Au (Fm-3m), free-standing 1.32 nm diameter [100] nanowire, 32 atoms per repeat, 300 K, current along the wire; RPBE on rescaled r2SCAN geometries (remark: not checked against measurements); ballistic conductance at -0.2 eV relative to the Fermi level 9.90 G₀; ballistic conductance at -0.1 eV relative to the Fermi level 9.94 G₀; ballistic conductance at +0.1 eV relative to the Fermi level 14.8 G₀; ballistic conductance at +0.2 eV relative to the Fermi level 13.5 G₀